{"compound": "CuAl2-type iron digermanide", "system": "substitutional Sn impurity at the Fe site, 1 of 8 replaced", "method": "r2SCAN", "cell parameter a [Å]": 6.063, "c [Å]": 5.046, "average distance from the impurity site to the 10 nearest atoms [Å]": 2.776, "change in average atomic volume [%]": 7.594}
{"compound": "IrSr₃LiO₆", "space_group": "R3̄c, rhombohedral", "system": "substitutional Ni impurity at the Ir site, 1 of 4 replaced", "method": "r2SCAN", "cell parameter a [Å]": 9.589, "c [Å]": 11.10, "average distance from the impurity site to the 6 nearest atoms [Å]": 1.918, "change in average atomic volume [%]": -1.010}
{"compound": "Ga₂V₂Nb", "space_group": "P4/mbm, tetragonal", "system": "substitutional Ti impurity at the vanadium site, 1 of 12 replaced", "method": "PBEsol", "cell parameter a [Å]": 6.766, "c [Å]": 3.216, "average distance from the impurity site to the 6 nearest atoms [Å]": 2.604, "change in average atomic volume [%]": 0.718}
{"compound": "AlAg₄La₅", "space_group": "P4/mmm, tetragonal", "method": "r2SCAN", "cell parameter a [Å]": 3.793, "c [Å]": 19.28, "ρ [g/cc]": 6.903, "mean nearest-neighbour (NN) spacing [Å]": 3.297, "minimum nearest-neighbour distance [Å]": 3.295}
{"compound": "CoY₃Te", "space_group": "P2₁/m, monoclinic", "method": "PBEsol", "cell parameter a [Å]": 7.994, "lattice parameter b [Å]": 3.875, "c [Å]": 8.349, "ρ [g/cc]": 6.061, "mean nearest-neighbour (NN) spacing [Å]": 2.823, "lattice parameter β (conventional cell) [degrees]": 106.2}
{"compound": "TaMo3S4Se4", "space_group": "Pm", "method": "r²SCAN+D3(BJ)", "cell parameter a [Å]": 7.332, "lattice parameter b [Å]": 3.285, "c [Å]": 9.835, "ρ [g/cc]": 6.471, "mean nearest-neighbour (NN) spacing [Å]": 2.447, "lattice parameter β (conventional cell) [degrees]": 98.55}
{"compound": "Y₂Mg₉Sr", "space_group": "C2/m, monoclinic", "method": "PBEsol", "cell parameter a [Å]": 10.51, "lattice parameter b [Å]": 6.074, "c [Å]": 10.48}
{"compound": "Zn₄Cu₃Ti", "space_group": "P4/mmm, tetragonal", "system": "substitutional Li impurity at the Cu site (site 3 of 3), 1 of 12 replaced", "method": "PBEsol", "cell parameter a [Å]": 3.961, "c [Å]": 6.646, "average distance from the impurity site to the 12 nearest atoms [Å]": 2.643, "change in average atomic volume [%]": 0.092}
{"compound": "Cd₃Mg₂Te₅", "space_group": "Imm2, orthorhombic", "method": "HSE06", "cell parameter a [Å]": 4.622, "lattice parameter b [Å]": 23.07, "c [Å]": 6.506, "ρ [g/cc]": 4.901, "mean nearest-neighbour (NN) spacing [Å]": 2.811, "minimum nearest-neighbour distance [Å]": 2.797}
{"compound": "NbWMo", "system": "(110) film, about 8 Å thick ({10-10} on the underlying hexagonal axes)", "method": "PBEsol", "cell parameter a [Å]": 5.269, "lattice parameter b [Å]": 5.280, "mean nearest-neighbour (NN) spacing [Å]": 2.607, "thickness d from the bottommost to the topmost atom [Å]": 6.322}
{"compound": "HfCo₂CSi", "space_group": "Cmcm, orthorhombic", "method": "r2SCAN", "cell parameter a [Å]": 3.419, "lattice parameter b [Å]": 10.52, "c [Å]": 6.538}
{"compound": "Al₂ZnCu₄Sc", "space_group": "P4/mmm, tetragonal", "system": "substitutional Cd impurity at the Al site (8-fold site), 1 of 8 replaced", "method": "r2SCAN", "cell parameter a [Å]": 4.226, "c [Å]": 6.263, "average distance from the impurity site to the 8 nearest atoms [Å]": 2.643, "change in average atomic volume [%]": 1.118}
{"compound": "PtNi6AgAl8", "space_group": "Cmmm", "method": "r2SCAN", "cell parameter a [Å]": 5.801, "lattice parameter b [Å]": 24.29, "c [Å]": 2.859}
{"compound": "AlIn₃Sb₄", "space_group": "P3m1, trigonal", "method": "r2SCAN", "cell parameter a [Å]": 4.554, "c [Å]": 15.01}
{"compound": "SrSi2-type barium disilicide", "system": "substitutional Cd impurity at the Si site, dopant: Cd, 12.5%", "method": "r2SCAN", "cell parameter a [Å]": 6.834, "average distance from the impurity site to the 3 nearest atoms [Å]": 2.639, "change in average atomic volume [%]": 4.148}
{"compound": "Cu₃Ni₄", "space_group": "I4/mmm, tetragonal", "method": "r2SCAN", "cell parameter a [Å]": 2.482, "c [Å]": 24.74}
{"compound": "AlIn₂MgSr", "space_group": "I4̄m2, tetragonal", "system": "substitutional Sn impurity at the Mg site, 1 of 5 replaced", "method": "r2SCAN", "cell parameter a [Å]": 4.654, "c [Å]": 12.27, "average distance from the impurity site to the 4 nearest atoms [Å]": 2.916, "change in average atomic volume [%]": 1.168}
{"compound": "Pb₄S₃Se", "space_group": "Fmm2, orthorhombic", "method": "PBEsol", "cell parameter a [Å]": 8.424, "lattice parameter b [Å]": 11.91, "c [Å]": 8.426}
{"compound": "AlPt₃", "space_group": "I4/mcm, tetragonal", "system": "substitutional Cu impurity at the Al site, 1 of 8 replaced", "method": "r2SCAN", "cell parameter a [Å]": 5.467, "c [Å]": 7.877, "average distance from the impurity site to the 12 nearest atoms [Å]": 2.765, "change in average atomic volume [%]": -0.258}
{"compound": "ScAg2CoF7", "space_group": "Imma", "system": "Ti substituting for Sc, 1 in 4", "method": "r2SCAN", "remark": "not the ground state", "cell parameter a [Å]": 7.448, "lattice parameter b [Å]": 10.52, "c [Å]": 7.781, "average distance from the impurity site to the 6 nearest atoms [Å]": 1.967}
{"compound": "Mo", "space_group": "Im-3m", "system": "Zr substituting for Mo, 1 in 32", "method": "r2SCAN", "cell parameter a [Å]": 3.162, "average distance from the impurity site to the 8 nearest atoms [Å]": 2.794, "change in average atomic volume [%]": 1.037}
{"compound": "Nb₄Hf₃C₂N₅", "space_group": "P1, triclinic", "method": "r2SCAN", "cell parameter a [Å]": 3.158, "lattice parameter b [Å]": 7.147, "c [Å]": 7.850}
{"compound": "InCu₂BSe₄", "space_group": "I4̄, tetragonal", "system": "substitutional Cl impurity at the Se site, 1 of 20 replaced", "method": "r2SCAN", "cell parameter a [Å]": 5.518, "c [Å]": 10.95, "average distance from the dopant site to its nearest neighbor [Å]": 1.860, "change in average atomic volume [%]": 1.204}
{"compound": "Ag₃NO₃Se", "space_group": "R3c, rhombohedral", "system": "substitutional P impurity at the N site, 1 of 4 replaced", "method": "r2SCAN", "cell parameter a [Å]": 8.537, "c [Å]": 11.77, "average distance from the dopant site to its nearest neighbor [Å]": 2.290, "change in average atomic volume [%]": 3.679}